## tetragonal copper tungsten oxide Cu4WO4 (space group I4/mmm)
r²SCAN results
remark: doubtful
CBM effective mass: 2.35 m_e

## Ba2BiTaO6 (space group Fm-3m)
PBE results
CBM effective mass: 0.78 m_e

## Sn4PbSTe4 (space group R3m)
PBE results
remark: doubtful: the gap is so narrow that the bands may be inverted
CBM effective mass: 0.16 m_e

## tetragonal perovskite TiBaO3, -0.5% [100] uniaxial strain
PBE results
CBM effective mass: 0.66 m_e
experiment: TiBaO3 (P4mm): electron mass 6.5 m_e (n-type)

## rhombohedral ordered In0.2Ga0.8P (space group R3m)
PBE results
CBM effective mass: 0.08 m_e

## K2MgSnF6 (space group C2/m)
PBE results
remark: doubtful
CBM effective mass: 1.12 m_e

## ordered Mo0.25W0.75Se2, 2D form
PBEsol results
remark: doubtful
CBM effective mass: 0.84 m_e

## tetragonal tin sulfide SnS2 (space group I-42d)
revTPSS results
remark: doubtful: it relaxed to a cell whose proportions differ from the given one's by over 8%
CBM effective mass: 0.38 m_e

## monoclinic SiGe2N4 (space group P21/m), (010)-plane biaxial strain: +1%
LDA results
CBM effective mass: 0.37 m_e

## orthorhombic tantalum oxide Ta2O5 (space group Cmmm), -3% [100] uniaxial strain
PW91 results
remark: doubtful
CBM effective mass: 0.57 m_e

## orthorhombic lithium gallium oxide LiGaO2 (space group Pna21), -1.5% [010] uniaxial strain
PBEsol results
CBM effective mass: 0.40 m_e

## monoclinic ordered Sn0.75Ge0.25O2 (space group C2/m), (010)-plane biaxial strain: +1.5%
LDA results
CBM effective mass: 0.16 m_e

## orthorhombic GeSi2O6 (space group C222), -0.8% [001] uniaxial strain
PBE results
remark: doubtful: the differences between the cells may be largely numerical noise or rounding
CBM effective mass: 0.54 m_e

## AlNbO4 (space group P-4m2)
LDA results
remark: doubtful
CBM effective mass: 0.69 m_e

## tetragonal strontium hafnium tin oxide Sr2HfSnO6 (space group P4/m)
PBEsol results
remark: doubtful
CBM effective mass: 0.46 m_e

## monoclinic cadmium magnesium telluride CdMg5Te6 (space group C2), -1% [010] uniaxial strain
LDA results
remark: doubtful
CBM effective mass: 0.44 m_e

## monoclinic hafnium zirconium titanium sulfide Hf2ZrTiS8 (space group P2/m)
LDA results
remark: doubtful: the gap is so narrow that the bands may be inverted
CBM effective mass: 0.58 m_e

## trigonal strontium hafnium sulfide SrHfS3 (space group P3m1)
PBE results
CBM effective mass: 0.90 m_e

## cubic potassium lanthanum titanium oxide KLaTi2O6 (space group Fm-3m)
PBE results
CBM effective mass: 0.57 m_e

## orthorhombic strontium zirconium hafnium oxide Sr4ZrHf3O12 (space group Pmmm), under 2 GPa
r²SCAN results
CBM effective mass: 0.50 m_e

## Ruddlesden–Popper Nb2SrLi2O7 (space group I4/mmm), +0.5% [001] uniaxial strain
PBE results
CBM effective mass: 0.42 m_e

## orthorhombic CaSrC2O6 (space group Pmc21), (001)-plane biaxial strain: +2.25%
r²SCAN results
CBM effective mass: 1.13 m_e

## rhombohedral sodium platinum sulfide NaPt2S3 (space group R-3m)
PBEsol results
CBM effective mass: 0.41 m_e

## monoclinic Zn3Mg3S4Se2 (space group Cm)
PBEsol results
remark: doubtful
CBM effective mass: 0.18 m_e